Task: estimate the DFT (r2SCAN) result for triclinic BaAg2SnSeS2Te in #1 (remark: doubtful: it includes the strain energy of another functional's geometry).
Answer: energy of mixing from BaAg2SnSe3Te and BaAg2SnS3Te in the P1 structure 3.796 meV/atom

Q: What does DFT (r2SCAN) give for In substituting for Tl (In_{Tl}) in monoclinic AgTl2CrCl6 in #12 (1 of 8 replaced)?
A: The net spin moment of the cell is 12 μB and the largest spin moment on one atom is 2.839 μB.

Q: What does hybrid DFT (HSE06) give for hexagonal Zr4GaN3 in #194?
A: The density of states within about 0.4 eV of the Fermi level is 0.216 states/eV per atom.

Q: What does DFT-PBEsol give for the (100) surface of SrO3 in Aea2 (17.6 Å film)?
A: The calculated smallest direct gap is 2.212 eV.

Q: What does PET-OMat-S (machine-learned potential) give for Pt4Cu in R-3m?
A: The formation energy is -0.1 eV per atom.

Task: estimate the hybrid DFT (HSE06) result for LaBiAl2O6 in Imm2.
Answer: formation energy -2.8 eV per atom

Task: estimate the DFT (r2SCAN) result for orthorhombic TiVMo2Pd2 in #74.
Answer: formation energy -0.3 eV per atom

Q: What does DFT (r2SCAN) give for monoclinic RhClI2 in #12 (remark: doubtful: it includes the strain energy of another functional's geometry)?
A: The formation energy is -0.6 eV per atom.

Task: estimate the DFT-PBEsol result for a (100)-oriented surface of tetragonal LaInOSe2 in #129 (4.1 Å thick film).
Answer: surface energy 0.4 J/m²

Q: What does r²SCAN+rVV10 give for Bi substituting for Te (Bi_{Te}) (next to 1 In and 2 Sc) in monoclinic ScInTe3 in #9 (1 of 18 replaced)?
A: The lattice constant a is 4.281 Å, the lattice constant b is 21.57 Å, the lattice constant c is 7.109 Å, the mean distance from the doped site to its 3 nearest neighbours is 2.921 Å and the change in volume per atom is -0.588 %.

Task: estimate the DFT (r2SCAN) result for a (100)-oriented surface of tetragonal CuZrP2 in #129 (3.6 Å thick film).
Answer: work function 4.5 eV

Task: estimate the PBEsol+D3 result for a 2D slab of monoclinic B7N4P3 in #8 (layer count 2).
Answer: calculated band gap 0.9 eV

Q: What does hybrid DFT (HSE06) give for a (010)-oriented surface of orthorhombic Ba2SeTe in #59 (16.9 Å thick film)?
A: The mean distance to the nearest neighbour is 3.349 Å, the distance between the film's outermost nuclei is 13.94 Å and the shortest distance between two atoms is 3.284 Å.

Task: estimate the GAM result for As substituting for Te (site 3 of 8) in Cd7ZnTe8 in P3m1 (1 in 24) (remark: doubtful: it includes the strain energy of another functional's geometry).
Answer: substitution energy 1.7 eV

Task: estimate the DFT-PBEsol result for a (11-20)-oriented surface of hexagonal BaPdO3 in #186 (11.3 Å thick film).
Answer: calculated band gap 1.1 eV

Task: estimate the DFT (r2SCAN) result for rhombohedral InGa2Al3SbP5 in #146.
Answer: mean electron effective mass 0.15 electron masses

Q: What does DFT (r2SCAN) give for tetragonal MgGa2SiN4 in #121?
A: The volume is 11 Å³ per atom.

Task: estimate the hybrid DFT (HSE06) result for a neutral vacant N site (Va_{N}) (site 1 of 4) in monoclinic YSc4AlN6 in #12 (36 atoms per supercell).
Answer: calculated widest gap near the Fermi level 1.020 eV and calculated gap between filled and empty levels 0.000 eV

Q: What does DFT-PBEsol give for a thin (100)-oriented layer of TiPt5 (~10 Å thick, outermost Pt replaced by Ir)?
A: The mean distance to the nearest neighbour is 2.642 Å, the height between the outermost atoms is 7.706 Å and the distance from a replaced site to the nearest atom of the rest of the film is 2.564 Å.

Q: What does DFT (r2SCAN) give for the (11-20) surface of TaNb3C2N2 in P-6m2 (7.5 Å film)?
A: The density of states within about 0.2 eV of the Fermi level is 0.580 states/eV per atom.

Task: estimate the HSE03 result for the (110) surface of CrPd8 in I4/mmm (11.6 Å film) (remark: not the ground state).
Answer: work function 5.0 eV

Task: estimate the mBEEF result for a neutral vacant Hf site (Va_{Hf}) (site 1 of 2) in orthorhombic Hf2TiGeO8 in #47 (36-atom supercell, elemental reference states) (remark: doubtful: it includes the strain energy of another functional's geometry).
Answer: formation energy 16.6 eV

Q: What does hybrid DFT (HSE06) give for Se substituting for Te (site 2 of 6) in a sheet of Bi5SbS3Te6 (1 in 12) (remark: doubtful)?
A: The electron affinity is 4.3 eV.

Q: What does hybrid DFT (HSE06) give for monoclinic Mn2SbVO6 in #14 (remark: not the ground state)?
A: The largest spin moment on one atom is 4.408 μB.